Calculated properties

BaMgGeS4 in P2_1/m, no. 11; r2SCAN+rVV10; Bader partial charge averaged over Ba sites: 1.54 e; Bader partial charge averaged over Mg sites: 1.70 e; Bader partial charge averaged over Ge sites: 1.41 e; Bader partial charge averaged over S sites: -1.16 e
C3H4N2O2 in C2/c, no. 15; r2SCAN+rVV10; Bader partial charge averaged over C sites: 1.29 e; Bader partial charge averaged over H sites: 0.32 e; Bader partial charge averaged over O sites: -1.26 e; Bader partial charge averaged over N sites: -1.33 e
Pd4AgBi in C2/m, no. 12; r2SCAN; Bader partial charge averaged over Pd sites: -0.18 e; Bader partial charge averaged over Ag sites: 0.10 e; Bader partial charge averaged over Bi sites: 0.64 e
Ba8Pt5 in Amm2, no. 38; r2SCAN; Bader partial charge averaged over Ba sites: 1.09 e; Bader partial charge averaged over Pt sites: -1.74 e
K3As2Te4 in C2/c, no. 15; r2SCAN+rVV10; Bader partial charge averaged over K sites: 0.81 e; Bader partial charge averaged over As sites: 0.01 e; Bader partial charge averaged over Te sites: -0.61 e
ZrTi2Pd4As4 in Pm, no. 6; r2SCAN; Bader partial charge averaged over Zr sites: 1.66 e; Bader partial charge averaged over Ti sites: 1.48 e; Bader partial charge averaged over Pd sites: -0.43 e; Bader partial charge averaged over As sites: -0.72 e
RuIr3Si2 in Pmc2_1, no. 26; r2SCAN; Bader partial charge averaged over Ru sites: -0.20 e; Bader partial charge averaged over Ir sites: -0.85 e; Bader partial charge averaged over Si sites: 1.38 e
Hf2ZrIr in P4/mmm, no. 123; r2SCAN; Bader partial charge averaged over Hf sites: 0.86 e; Bader partial charge averaged over Zr sites: 0.37 e; Bader partial charge averaged over Ir sites: -2.02 e